Simulation summary

underdense amorphous InGaZnO4 of density 5.53 g/cm³, O atom (neighbours Zn at 2.00 Å (which has 4 O), Zn at 2.15 Å (3 O), In at 2.15 Å (5 O), In at 2.25 Å (5 O); 2.05 Å from the defect) at an O vacancy holding one H (charge -1; as H on metal; the missing O was bonded to 2 In and 1 Zn; nearest metals In at 2.0 Å, In at 2.1 Å, Zn at 2.7 Å, Zn at 3.5 Å and In at 3.6 Å) by HSE06 on r2SCAN geometries (remark: such values missed their lab check; a learned potential made the glass; it may ionize in a larger cell; metals trap two of the electrons, and in HSE06 such forms are almost never as stable as charge +1) => ¹⁷O quadrupolar coupling constant C_Q -3.31 MHz, quadrupole asymmetry parameter η 0.28